- SnBiSbTe4 (R3m), neutral Te-site vacancy (VTe) (next to 3 Bi), 28 atoms per supercell: DFT-HSE06 (remark: doubtful: the step to a band edge, which was taken from another method's bands, may not hold here) calculated largest spacing between adjacent energy levels near the Fermi level 0.439 eV, calculated E_LUMO − E_HOMO 0.439 eV